Calculated properties

solid Ca(C9H10BN6)2 (C9H10BN6 has SMILES c1cnn([BH-](n2cccn2)n2cccn2)c1), hypothetical molecular crystal built by substitution into the Sr analogue's structure, P21/c, 4 f.u. per primitive cell / rev-vdW-DF2 / frequency of the lowest optical mode at the Γ point 19 cm^-1